Simulation summary

- a-GaZnO (Ga:Zn = 1:2), O atom (bonded to 1 Ga and 3 Zn; 3.04 Å from the defect) at an O vacancy holding one H (charge -1; as H on metal; the missing O was bonded to 1 Ga and 3 Zn; nearest metals Ga at 1.8 Å, Zn at 2.1 Å, Zn at 2.2 Å, Zn at 2.8 Å and Zn at 3.2 Å): HSE06 on r2SCAN geometries (remark: such values missed their lab check; a learned potential made the glass; metals trap two of the electrons, and in HSE06 such forms are almost never as stable as charge +1) quadrupole coupling C_Q of ¹⁷O -2.16 MHz
- BN in F-43m, interstitial Ta: r2SCAN Bader charge of the Ta atom (defect charge -1) 1.22 e